Simulation summary

HSE06 gives the calcium iron lead oxide Ca3Fe2PbO9 in P-3m1 a net spin moment of 0.45 Bohr magnetons per atom.
PET-MAD-S 1.6 (machine-learned potential) predicts that InGaB2As4 in Cm (at 2.5 GPa) has a volume per atom of 18.3 Å^3/atom.
PBEsol gives BeCdHg4Zn2Te8 in Cm (at 2 GPa) (remark: doubtful: the gap is so narrow that the bands may be crossed or inverted) a computed minimum direct band gap of 0.103 eV.
PBEsol gives Sc2HfIn in P4/mmm a ΘD (elastic) of 301.1 K.